Simulation summary

crystal & symmetry & case & method & result \\
\hline
orthorhombic Y$_3$Ga$_8$ & Immm & - & GGA-PBEsol & volume 19.4 A^3/atom \\
LiPtF6 & R-3 & -0.75% biaxial strain in the (0001) plane & rSCAN & mean density of states in a window of roughly ±0.2 eV centred on E$_F$ 0.935 states/eV per atom; total energy per atom referenced to zero strain 0.599 meV/atom; direction-averaged in-plane stress σ$_{ip}$ (positive for tension) -0.408 GPa \\